DFT results

compound; space group; functional; result
CaRhZn₂; Cmcm, No. 63; r2SCAN meta-GGA; net spin moment 0.0 μB per atom
C40 CrSi2; P6222; r2SCAN+rVV10; net spin moment 0.0 μB per atom
ThOs₂Ge₂; I4/mmm, No. 139; DFT (PBEsol); bulk elastic modulus 183 GPa
Na₂Ni(C₃H₂O₃N₃)₄·6H₂O; P-1, No. 2; HSE06 hybrid DFT; calculated VBM–CBM gap 4.8 eV